Simulation summary

Compound	System	Theory	Remark	Energy of the transition state relative to the gas-phase reactant [eV]
surface reaction MoOCl$_4$_ad → MoOCl$_3$_ad + Cl_ad on Si-terminated MoSi$_2$(112) (tetragonal phase) in the presence of 12.1 coadsorbed O per nm²	1.24 nm² cell	optB88-vdW//rev-vdW-DF2	the same calculation in rev-vdW-DF2 missed its lab check on clean surfaces' barriers; the layer has a lower arrangement that the search missed; the surface itself rearranges; may include a further rebuilding of the surface; any barrier to entering the layer is left out; the top lies below the separated reactants or products	-1.95